DFT results

PoSe3 (Im-3m) | HSE06 (remark: doubtful) | mixing enthalpy (reference states: Po and Se, both in space group Pm-3m) 13.99 meV atom⁻¹
Po3Se (Im-3m) | WC (remark: doubtful) | mixing enthalpy (reference states: Po and Se, both in space group Pm-3m) 23.41 meV atom⁻¹